First-principles data

Σ5(210) Cu GB with S_i at site 1
functional: LDA (Quantum ESPRESSO, on a learned potential's structure, mesh ang: 48)
segregation energy per defect: -1.11 eV